Simulation summary

NbMoS4 [P-6m2], neutral V_S (next to 3 Mo), 24-atom host supercell by GFN1-xTB (tight binding) => DOS near E_F (about ±0.4 eV) 0.581 states/eV per atom
OsFeSb3As [Pm] by PET-OMat-S (machine-learned potential) => average volume per atom 20.0 Å3/atom